Crystal	Theory	Remark	Result
dissociation of adsorbed SiH3Cl into adsorbed SiH2Cl and H on Mo(110)	harmonic transition-state theory on rev-vdW-DF2	this method missed its lab check on barriers; it probably has a faster way to split; no saddle, as the path falls straight to the products	base-10 logarithm of the forward reaction rate constant in s⁻¹ at 200 °C 12.3; base-10 logarithm of the forward reaction rate constant in s⁻¹ at 300 °C 12.4; base-10 logarithm of the forward reaction rate constant in s⁻¹ at 400 °C 12.5; log10 of the reverse rate constant in s⁻¹ at 300 °C, per site at unit coverages 8.2; log10 of the reactive sticking coefficient at 300 °C 0.0
the reaction TiI2* → TiI* + I* on Si/Ti-terminated C54-TiSi2(131) (axes a < b < c)	harmonic transition-state theory on r2SCAN+rVV10//rev-vdW-DF2	the same calculation in rev-vdW-DF2 missed its lab check on barriers	base-10 logarithm of the forward reaction rate constant in s⁻¹ at 200 °C 3.7; base-10 logarithm of the forward reaction rate constant in s⁻¹ at 300 °C 5.2; base-10 logarithm of the forward reaction rate constant in s⁻¹ at 400 °C 6.3; log10 of the reverse rate constant in s⁻¹ at 300 °C, per site at unit coverages 11.1
dissociation of adsorbed SiCH3 into adsorbed CH3 and Si on Ni(111)	harmonic transition-state theory on rev-vdW-DF2	this method missed its lab check on barriers	base-10 logarithm of the forward reaction rate constant in s⁻¹ at 200 °C -1.4; base-10 logarithm of the forward reaction rate constant in s⁻¹ at 300 °C 1.1; base-10 logarithm of the forward reaction rate constant in s⁻¹ at 400 °C 2.8; log10 of the reverse rate constant in s⁻¹ at 300 °C, per site at unit coverages 6.8
CH2NH2* → CH2* + NH2* on Ru(10-11)	harmonic transition-state theory on optB88-vdW//rev-vdW-DF2	the same calculation in rev-vdW-DF2 missed its lab check on barriers	base-10 logarithm of the forward reaction rate constant in s⁻¹ at 200 °C 2.9; base-10 logarithm of the forward reaction rate constant in s⁻¹ at 300 °C 4.8; base-10 logarithm of the forward reaction rate constant in s⁻¹ at 400 °C 6.2; log10 of the reverse rate constant in s⁻¹ at 300 °C, per site at unit coverages -2.3
CHCHCHCHC* → CCHCHCHC* + H* on the Ni/Si-terminated NiSi(010) surface (lattice parameters b < a < c)	harmonic transition-state theory on RPBE//rev-vdW-DF2	the surface itself rearranges	base-10 logarithm of the forward reaction rate constant in s⁻¹ at 200 °C 2.2; base-10 logarithm of the forward reaction rate constant in s⁻¹ at 300 °C 4.3; base-10 logarithm of the forward reaction rate constant in s⁻¹ at 400 °C 5.7; log10 of the reverse rate constant in s⁻¹ at 300 °C, per site at unit coverages 10.6
reaction cyclo[CH(SiCl)CHCHCHCH]* → cyclo[CH(Si)CHCHCHCH]* + Cl* on Si-terminated hexagonal MoSi2(10-11)	harmonic transition-state theory on optB88-vdW//rev-vdW-DF2	the same calculation in rev-vdW-DF2 missed its lab check on barriers	base-10 logarithm of the forward reaction rate constant in s⁻¹ at 200 °C 9.1; base-10 logarithm of the forward reaction rate constant in s⁻¹ at 300 °C 9.7; base-10 logarithm of the forward reaction rate constant in s⁻¹ at 400 °C 10.1; log10 of the reverse rate constant in s⁻¹ at 300 °C, per site at unit coverages 6.6
reaction (EtCp)* → cyclo[C(CHCH3)CHCHCHCH]* + H* on Al/Co-terminated CoAl(110)	harmonic transition-state theory on r2SCAN+rVV10//rev-vdW-DF2	the same calculation in rev-vdW-DF2 missed its lab check on barriers; the slab's lower magnetic state isn't used	base-10 logarithm of the forward reaction rate constant in s⁻¹ at 200 °C 12.2; base-10 logarithm of the forward reaction rate constant in s⁻¹ at 300 °C 12.2; base-10 logarithm of the forward reaction rate constant in s⁻¹ at 400 °C 12.2; log10 of the reverse rate constant in s⁻¹ at 300 °C, per site at unit coverages 5.7
step in which adsorbed AlH(CH3)2F and adsorbed TaF4 react to give adsorbed Ta(CH3)F4 and adsorbed AlH(CH3)F on Al-terminated Al3Ta(110)	harmonic transition-state theory on optB88-vdW//rev-vdW-DF2	the same calculation in rev-vdW-DF2 missed its lab check on barriers	log10 of the site-normalized forward rate constant in s⁻¹ at unit coverages, 200 °C -5.4; log10 of the site-normalized forward rate constant in s⁻¹ at unit coverages, 300 °C -2.7; log10 of the site-normalized forward rate constant in s⁻¹ at unit coverages, 400 °C -0.8; log10 of the reverse rate constant in s⁻¹ at 300 °C, per site at unit coverages -0.5